Simulation summary

N diffusion along the (112̄1)[11̄00] symmetric tilt grain boundary in hcp Ru
functional: RPBE
remark: the same calculation in r2SCAN missed its lab check
segregation energy from its most stable site in bulk Ru (negative if bound): -0.52 eV